{"formula": "low-density amorphous structure of InGaZnO₄ at 5.53 grams per cubic centimetre", "case": "In atom (bonded to 6 O; to 5 O without the defect; 3.66 Å from the defect) at an O vacancy (charge +2; the missing O was bonded to 1 In, 2 Ga and 1 Zn; nearest metals In at 2.4 Å, Ga at 2.5 Å, Zn at 2.5 Å, Ga at 2.7 Å and Ga at 3.3 Å)", "xc": "r2SCAN meta-GGA", "remark": "such values missed their lab check, which had only other elements; a learned potential made the glass", "¹¹⁵In quadrupolar coupling constant C_Q [MHz]": -142, "quadrupolar asymmetry parameter ηQ": 0.81}
{"formula": "In-Ga-Zn oxide (amorphous, 2:2:1 metal atomic ratio)", "case": "In atom (bonded to 5 O; 2.98 Å from the defect) at interstitial H (charge -1; as H on metal; nearest metals Ga at 1.5 Å, Ga at 2.5 Å, In at 2.6 Å, In at 3.0 Å and In at 3.1 Å)", "xc": "r2SCAN meta-GGA", "remark": "such values missed their lab check, which had only other elements; a learned potential made the glass; usually not the lowest form at this charge; includes a lasting rearrangement of the glass; the sign means little, as η is near 1", "¹¹⁵In quadrupolar coupling constant C_Q [MHz]": -264, "quadrupolar asymmetry parameter ηQ": 0.90}
{"formula": "In-Ga-Zn oxide (amorphous, 10:1:1 metal atomic ratio)", "case": "In atom (bonded to 6 O; 3.93 Å from the defect) at an O vacancy holding one H (charge +1; as H on metal; the missing O was bonded to 3 In and 1 Zn; nearest metals In at 2.1 Å, In at 2.2 Å, Zn at 2.4 Å, In at 2.8 Å and In at 3.4 Å)", "xc": "LAK on r²SCAN geometries", "remark": "such values missed their lab check, which had only other elements; a learned potential made the glass", "¹¹⁵In quadrupolar coupling constant C_Q [MHz]": -298}
{"formula": "In-Ga-Zn oxide (amorphous, 5:1:3 metal atomic ratio)", "case": "In atom (neighbours O at 2.15, 2.21, 2.22, 2.34 and 2.48 Å; H at 1.86 Å; nearest metal Zn at 3.12 Å; 1.86 Å from the defect) at an O vacancy holding one H (charge +1; as H on metal; the missing O was bonded to 3 In and 1 Zn; nearest metals In at 2.0 Å, In at 2.2 Å, Zn at 2.2 Å, In at 2.7 Å and In at 3.5 Å)", "xc": "HSE06 on r²SCAN geometries", "remark": "such values missed their lab check, which had only other elements; a learned potential made the glass; the sign means little, as η is near 1", "¹¹⁵In quadrupolar coupling constant C_Q [MHz]": 173, "quadrupolar asymmetry parameter ηQ": 0.94}
{"formula": "In-Ga-Zn oxide (amorphous, 1:4:1 metal atomic ratio)", "case": "In atom (bonded to 6 O; 2.58 Å from the defect) at an O vacancy holding two H (charge +2; as one H on metal and a hydroxyl; the missing O was bonded to 1 In and 2 Ga; nearest metals Ga at 1.6 Å, Ga at 2.0 Å, In at 2.6 Å, Ga at 3.2 Å and Ga at 3.3 Å)", "xc": "HSE06 on r²SCAN geometries", "remark": "such values missed their lab check, which had only other elements; a learned potential made the glass", "¹¹⁵In quadrupolar coupling constant C_Q [MHz]": 241}
{"formula": "In-Ga-Zn oxide (amorphous, 3:1:1 metal atomic ratio)", "case": "In atom (bonded to 5 O; 2.69 Å from the defect) at interstitial H (charge -1; as H on metal; nearest metals In at 1.9 Å, In at 2.0 Å, In at 2.7 Å, Zn at 2.9 Å and In at 3.2 Å)", "xc": "HSE06 on r²SCAN geometries", "remark": "such values missed their lab check, which had only other elements; a learned potential made the glass; usually not the lowest form at this charge; includes a lasting rearrangement of the glass", "¹¹⁵In quadrupolar coupling constant C_Q [MHz]": 228}
{"formula": "indium zinc oxide (amorphous, 1 In per 1 Zn)", "case": "In atom (bonded to 6 O at 2.12 to 2.57 Å), defect-free, quenched sample 3", "xc": "LAK on r²SCAN geometries", "remark": "such values missed their lab check, which had only other elements; a learned potential made the glass", "¹¹⁵In quadrupolar coupling constant C_Q [MHz]": -215}
{"formula": "indium gallium oxide (amorphous, 1 In per 1 Ga)", "case": "In atom (bonded to 5 O; 2.65 Å from the defect) at interstitial H (charge +1; as a hydroxyl; nearest metals In at 2.7 Å, Ga at 2.7 Å, In at 2.7 Å, Ga at 2.8 Å and In at 2.9 Å)", "xc": "HSE06 on r²SCAN geometries", "remark": "such values missed their lab check, which had only other elements; a learned potential made the glass; includes a lasting rearrangement of the glass; the sign means little, as η is near 1", "¹¹⁵In quadrupolar coupling constant C_Q [MHz]": 186}